First-principles data

According to r²SCAN, TaW<sub>2</sub>(001) (Fmmm) (d<sub>slab</sub> = 20.3 Å) has a DOS near E<sub>F</sub> (about ±0.2 eV) of 0.518 states/eV per atom. At the MACE-MPA-0 (machine-learned potential) level, Pb<sub>3</sub>CdTe<sub>4</sub> (R-3m) shows a frequency of the lowest Γ-point optical mode (negative values denote imaginary frequencies) of 29.29 1/cm. According to PBEsol, substitutional Mg on the Al site in A15 Nb<sub>3</sub>Al (Pm-3n) (with 25% magnesium) has a DOS near E<sub>F</sub> (about ±0.4 eV) of 1.265 states/eV per atom. At the PBE level, YScAlN<sub>3</sub>(11-20) (P3m1) (d<sub>slab</sub> = 4.8 Å) shows an electron affinity of 2.78 eV. According to PBEsol, NbC(10-10) (P6<sub>3</sub>/mmc) (d<sub>slab</sub> = 8.0 Å) has a calculated bandgap energy of 0.00 eV. Measurements on bulk NbC (NaCl type, Fm-3m) find a band gap of 0 eV (a metal, no gap). At the PBE level, a (10-10) thin film of ZnTe (thickness ~11 Å, Se replacing the outermost Te atoms) shows an electron affinity of 3.79 eV. At the PBE level, FeSb(11-20) (P6<sub>3</sub>/mmc) (d<sub>slab</sub> = 8.0 Å) shows a mean nearest-neighbour (NN) spacing of 2.560 angstrom, a film thickness measured between the outermost atomic centers of 6.178 angstrom and a minimum interatomic distance of 2.504 angstrom. At the r²SCAN level, the neutral P self-interstitial in Y<sub>2</sub>PCl<sub>3</sub> (P4/mmm) (supercell size: 24 atoms) shows a DOS near E<sub>F</sub> (about ±0.4 eV) of 0.338 states/eV per atom. According to SCAN, theta-Al<sub>2</sub>O<sub>3</sub>(100) (d<sub>slab</sub> = 11.5 Å) (remark: doubtful: it includes the strain energy of another functional's geometry) has a surface energy γ of 0.85 J m⁻². Experimentally, Al2O3 (phase not stated) has a mean surface energy of 0.905 J/m² (face). At the r²SCAN level, the neutral selenium self-interstitial (Se_i) in ordered GeS0.25Se0.25Te0.5 (Pm) (biaxial ε∥ = -1.5%, (010) plane in the ordered lattice's basis, cell size 32 atoms, μi at pure-element values) (remark: doubtful: it includes the strain energy of another functional's geometry) shows a formation energy E<sub>f</sub> of 1.62 eV. According to PBEsol, cotunnite-type CaF<sub>2</sub>(010) (d<sub>slab</sub> = 7.1 Å) has an electron affinity of 1.23 eV. At the PET-MAD-S 1.6 (machine-learned potential) level, SnSTe (P3m1) (remark: doubtful: it includes the strain energy of another functional's geometry) shows a ΔE<sub>f</sub> of -0.22 eV atom⁻¹. According to LDA, ZrGaH<sub>3</sub>(001) (Cmcm) (d<sub>slab</sub> = 10.9 Å) (remark: doubtful: the cells may differ in a second way, such as a distortion that only some of them made, so their differences needn't come from the stated change) has a DOS near E<sub>F</sub> (about ±0.2 eV) of 0.167 states/eV per atom. According to PBE, a neutral Sn antisite on the Cu site in SnCuPF (P4/mmm) (32-atom supercell, referenced to the pure elements) has a formation energy E<sub>f</sub> of 0.49 eV. At the PBE level, NiAgAl<sub>2</sub>(11-20) (R3m) (d<sub>slab</sub> = 8.6 Å) (remark: doubtful) shows a DOS near E<sub>F</sub> (about ±0.2 eV) of 0.596 states/eV per atom. According to PBE, Hg substituting for Ag in AgTa2Sb3 (P-4m2) (1 in 4) (remark: doubtful: it includes the strain energy of another functional's geometry) has a ΔE<sub>sub</sub> of 0.22 eV. According to PBEsol, a neutral O monovacancy (site 2 of 6) in Hf<sub>2</sub>ZrTaO<sub>8</sub> (Amm2) (supercell size: 24 atoms) has a largest displacement magnitude among host-lattice atoms of 0.328 angstrom. According to PBEsol, a neutral B interstitial in TaW2MoSi8 (P2/m) (24-atom cell, from the pure elements) (remark: doubtful: it includes the strain energy of another functional's geometry) has a formation energy E<sub>f</sub> of 1.45 eV. According to PBE+rVV10L, InAlN<sub>2</sub>(110) (I-42d) (d<sub>slab</sub> = 10.0 Å) (remark: doubtful: it includes the strain energy of another functional's geometry) has a surface energy γ of 1.98 J m⁻². At the LDA level, neutral interstitial C in fcc Ni (27-atom supercell, referenced to the pure elements) shows a formation energy E<sub>f</sub> of 0.80 eV. According to MACE-MPA-0 (machine-learned potential), the (110) surface of TaNbC2 (P4/mmm) (6.6 Å film) has a surface energy γ of 1.81 J m⁻². According to r²SCAN, a neutral O monovacancy (3-fold site) in Na<sub>2</sub>Zn<sub>2</sub>O<sub>3</sub> (P2<sub>1</sub>/c) (28-atom supercell, referenced to the pure elements) has a formation energy E<sub>f</sub> of 4.03 eV. At the rev-vdW-DF2 level, rock-salt InP(110) (d<sub>slab</sub> = 7.8 Å) shows a DOS near E<sub>F</sub> (about ±0.2 eV) of 0.374 states/eV per atom. According to PBE, a neutral Al monovacancy (site 1 of 2) in InAl<sub>2</sub>N<sub>3</sub> (Cmc2<sub>1</sub>) (24-atom supercell, referenced to the pure elements) (remark: doubtful: it includes the strain energy of another functional's geometry) has a formation energy E<sub>f</sub> of 8.68 eV. According to PBE+D3, a neutral Si antisite on the Ge site (site 2 of 2) in SiGe<sub>5</sub>N<sub>8</sub> (I-4) (supercell size: 28 atoms) has a calculated maximum gap around the Fermi energy of 2.159 eV and a calculated HOMO-LUMO energy gap ΔE<sub>HL</sub> of 2.159 eV. At the PBEsol level, the (010) surface of TiGeO4 (Cmmm) (12.9 Å film) shows a surface energy γ of 0.92 J m⁻². According to r²SCAN, AlBN<sub>2</sub>(11-20) (R3m) (d<sub>slab</sub> = 8.5 Å) has a mean nearest-neighbour (NN) spacing of 1.591 angstrom, a film thickness measured between the outermost atomic centers of 7.409 angstrom and a minimum interatomic distance of 1.456 angstrom. At the r²SCAN level, IrMoO<sub>5</sub>(010) (Amm2) (d<sub>slab</sub> = 5.9 Å) (remark: doubtful: it includes the strain energy of another functional's geometry) shows a surface energy γ of 0.95 J m⁻². According to PBEsol, Cd<sub>2</sub>HgSSe<sub>2</sub>(100) (Imm2) (d<sub>slab</sub> = 6.4 Å) has a valence band maximum below the vacuum level of 5.56 eV. According to HSE06@PBE, MgCdZn2O4 (P1) has a calculated bandgap energy of 2.32 eV. At the MACE-MPA-0+D3(BJ) (machine-learned potential) level, a neutral H interstitial in Ba2GaTaO6 (P4/mmm) (30-atom cell, from the pure elements) shows a formation energy E<sub>f</sub> of 0.16 eV. According to PBE+D3(BJ), a sheet of Sb2S3 (R-3m) (2 layers) has a calculated bandgap energy of 0.48 eV. In the lab, bulk Sb2S3 (orthorhombic, Pnma) shows a band gap of 1.72 eV (298 K, direct).